Calculated properties

ordered PtGe0.5Sn0.5 (Pmmn, orthorhombic), (001) surface, thickness t = 13.7 Å / DFT (PBEsol) / surface energy: 0.95 J/m²
Ni2InGa2 (P-3m1, trigonal), (0001) surface, thickness t = 9.7 Å / WC (remark: doubtful: it includes the strain energy of another functional's geometry) / surface energy: 1.48 J/m²
BaPdSn3 (I4mm, tetragonal), (100) surface, thickness t = 9.8 Å / vdW-DF-cx (remark: doubtful: it includes the strain energy of another functional's geometry) / surface energy: 0.83 J/m²
Pt (I4/mmm, tetragonal), (110) surface, thickness t = 16.6 Å / SevenNet-l3i5 (machine-learned potential) / surface energy: 1.33 J/m² [expt.: Pt (Fm-3m): mean surface energy 2.28 J/m² (polycrystal)]
Hf5Rh4Cu (P4/mmm), (110) surface, 6.9 Å film / optB88-vdW (remark: doubtful: it includes the strain energy of another functional's geometry) / surface energy: 1.82 J/m²
PdAuIn (R-3m, rhombohedral), (11-20) surface, thickness t = 4.4 Å / HSEsol+SOC (remark: doubtful: it includes the strain energy of another functional's geometry) / surface energy: 0.94 J/m²
BaIr2In5 (Immm, orthorhombic), (100) surface, thickness t = 6.5 Å / DFT (PBEsol) / surface energy: 0.95 J/m²
NiB (I41/amd), (110) surface, 5.2 Å film / DFT (PBEsol) / surface energy: 1.85 J/m²
TaRh2Zn (I4/mmm, tetragonal), (100) surface, thickness t = 4.1 Å / r2SCAN+SOC / surface energy: 2.34 J/m²
MgSc2Ir (P4/mmm, tetragonal), (110) surface, thickness t = 17.6 Å / r2SCAN+SOC / surface energy: 1.14 J/m²
CaPtP (P213, cubic), (001) surface, thickness t = 9.3 Å / DFT (PBEsol) / surface energy: 1.11 J/m²
Ta8Pd (I4/mmm), (100) surface, 19.3 Å film / r2SCAN meta-GGA / surface energy: 3.33 J/m²
NbW3Mo2 (P4/mmm, tetragonal), (110) surface, thickness t = 8.9 Å / r2SCAN+SOC (remark: doubtful: it includes the strain energy of another functional's geometry) / surface energy: 3.15 J/m²
ReO3 (P6/mmm, hexagonal), (10-10) surface, thickness t = 6.2 Å / DFT-LDA (remark: doubtful: it includes the strain energy of another functional's geometry) / surface energy: 1.24 J/m²
BeCd3S4 (I-42m, tetragonal), (100) surface, thickness t = 8.4 Å / DFT (PBEsol) / surface energy: 1.13 J/m²
RbBiF6 (R-3), (11-20) surface, 3.9 Å film / HSE06 hybrid DFT (remark: doubtful: it includes the strain energy of another functional's geometry) / surface energy: 0.07 J/m²